[r²SCAN] YRhAl5 in P4/mmm: mean Bader effective charge QB of Y = 1.32 e, mean Bader effective charge QB of Rh = -4.43 e, mean Bader effective charge QB of Al = 0.62 e